Calculated properties

formula & space group & case & functional & remark & result \\
\hline
sodium bismuth sulfide & No. 43 & (010) surface, 5.8 Å thick & DFT (PBE) & doubtful: it includes the strain energy of another functional's geometry & surface formation energy 0.21 J m⁻² \\
Sn$_{4}$SSe$_{7}$ & No. 156 & - & PBE0@PBE & - & calculated largest eigenvalue gap in the neighborhood of the Fermi level 1.683 eV; calculated HOMO-LUMO gap 1.683 eV \\
Ba$_{2}$TiZrO$_{6}$ (barium titanium zirconium oxide) & No. 123 & - & DFT (PBEsol) & - & average volume per atom 13.6 Å^3/atom \\
Mg$_{3}$Se$_{2}$S & No. 36 & - & DFT (PBEsol) & - & orientationally averaged effective hole mass (harmonic average) 0.553 m0; arithmetic mean of the Voigt and Reuss shear moduli 15.60 GPa; E$_{VRH}$ 42.50 GPa; max. Γ phonon freq. (computed cell) 333.3 1/cm; MgSe–MgS mixing energy (P63mc endmembers as reference) 2.123 meV atom⁻¹; Poisson's ratio (Voigt–Reuss–Hill average) 0.362 \\
Bi$_{2}$SeTe$_{2}$ & No. 160 & nanosheet, 1L & PBE+D3(BJ) & doubtful & electron affinity 4.72 eV \\
FeB-type hafnium monosilicide & - & (001) surface, 7.8 Å thick & DFT-LDA & - & surface formation energy 2.70 J m⁻² \\
TaWS$_{4}$ (tantalum tungsten sulfide) & No. 8 & nanosheet, 1L & PBE+D3(BJ) & - & density of states N(E) averaged over approximately E$_{F}$ ± 0.2 eV 0.441 states/eV per atom \\
MgZn$_{2}$O$_{3}$ (magnesium zinc oxide) & No. 156 & N$_{\mathrm{O}}$ defect (next to 3 Mg and 1 Zn), 8.33% N doping & DFT (PBE) & - & total magnetic moment per cell 0.999 μB; max. atomic spin moment m$_{s}$ 0.450 μB \\
Fe$_{2}$GaN$_{3}$ (iron gallium nitride) & No. 44 & (010) surface, 4.7 Å thick & DFT (PBE) & doubtful & average nearest-neighbor distance 1.771 angstrom; slab thickness d between the centres of the outermost atoms 3.634 angstrom; smallest interatomic separation 1.712 angstrom \\
bismuth antimonide & No. 11 & (010) surface, 6.7 Å thick & rVV10 & - & calculated lowest direct bandgap 0.492 eV \\
TiTaNbC$_{3}$ (titanium tantalum niobium carbide) & No. 44 & (010) surface, 6.7 Å thick & DFT (PBE) & - & workfunction 3.46 eV \\
Mn-Zn compound MnZn & No. 221 & (110) surface, 4.2 Å thick & DFT (PBE) & - & net magnetization 1.62 μ_B/atom \\